Formula & Symmetry & Case & Theory & Remark & Result \\
\hline
Zr4Co4BiSb3 & P-43m & neutral Zr-on-Co antisite, calculated in a cell of 24 atoms & DFT-PBE & - & average outward breathing displacement of the defect's nearest neighbours 0.145 angstrom; max. displacement of host atoms 0.189 angstrom \\
ordered In2S2.5Se0.5 & C2 & neutral Se-on-S antisite (site 1 of 3), 40-atom supercell, referenced to the pure elements & DFT-PBE & doubtful: it includes the strain energy of another functional's geometry & defect formation enthalpy ΔHf 0.3 eV \\